Calculated properties

When Ge solute substituting for Pt at the 60° dislocation with Burgers vector 1/2⟨110⟩ in platinum (Fm3̄m) (b = 1/2⟨110⟩, line direction ⟨110⟩, slip plane (111), defect spacing of 8.3 Å along the line) is calculated with DFT (PBEsol), the distance from Ge to its nearest atom (at the core) is 2.42 Å, the Löwdin charge of Ge (at the core) is -0.29 e, the distance of its best site from the core's centre is 2.4 Å and the excess Voronoi volume of its best site in the clean core is 7.7 %.
When Ge on Ga's site at the perfect basal screw dislocation in GaN (P63mc) (Burgers vector 1/3⟨11-20⟩, line along ⟨11-20⟩, core structure: shuffle set, in the middle of a six-membered ring, one defect per 12.7 Å of line) is calculated with DFT (r2SCAN), the distance from Ge to its nearest atom (at the core, charge +1) is 1.86 Å, the Löwdin charge of Ge (at the core, charge +1) is 1.25 e, the distance of its best site from the core's centre (charge +1) is 4.0 Å and the excess Voronoi volume of its best site in the clean core (charge +1) is 0.1 %.